Computed values

r²SCAN ΔSCF run on alpha-quartz SiO2 [P3221], Ge dopant on a Si site next to a C dopant on a Si site, charge 0, atom: C with 4 O at 1.39 to 1.41 Å, part of the defect (remark: such values missed their lab check) finished: C 1s core-level binding energy shift relative to substitutional C on the Si site in charge state 0 = -0.18 eV, initial-state term of ΔE_B(C 1s) (reference: C on the Si site, defect charge 0) = -0.11 eV, final-state screening term in ΔE_B(C 1s) relative to C_Si(q = 0) = -0.07 eV